DFT results

Li4B3C5 (space group P63/mmc)
functional: DFT (r2SCAN)
electron-phonon resistivity at 300 K: 9.4 μΩ·cm

Ni3In2Sn (space group P6/mmm, no. 191)
functional: DFT (r2SCAN)
electron-phonon resistivity at 300 K: 9.5 μΩ·cm

La6Ir3O (space group Cmc21, no. 36)
functional: DFT (r2SCAN)
electron-phonon resistivity at 300 K: 238.8 μΩ·cm

Zr3BeB5 (space group P-62m)
functional: DFT (r2SCAN)
electron-phonon resistivity at 300 K: 9.1 μΩ·cm

MgAu4Zn3 (space group P4/mmm, no. 123)
functional: DFT (r2SCAN)
electron-phonon resistivity at 300 K: 10.6 μΩ·cm

DyAlB4 (space group Cmmm, no. 65)
functional: DFT (PBEsol)
electron-phonon resistivity at 300 K: 10.9 μΩ·cm

NiCu2Al6 (space group I4/mmm)
functional: DFT (r2SCAN)
electron-phonon resistivity at 300 K: 4.9 μΩ·cm

Hf3Ti2PbB8 (space group P-6m2, no. 187)
functional: DFT (r2SCAN)
electron-phonon resistivity at 300 K: 11.0 μΩ·cm

Hf2Be2C3 (space group R-3m)
functional: DFT (r2SCAN)
electron-phonon resistivity at 300 K: 15.1 μΩ·cm

TbNiAl2 (space group Cmcm)
functional: DFT (r2SCAN)
electron-phonon resistivity at 300 K: 22.0 μΩ·cm

Mo7Si (space group Pm-3, no. 200)
functional: DFT (r2SCAN)
electron-phonon resistivity at 300 K: 46.6 μΩ·cm

NaSrCaAu2 (space group P42/mnm, no. 136)
functional: DFT (r2SCAN)
electron-phonon resistivity at 300 K: 26.9 μΩ·cm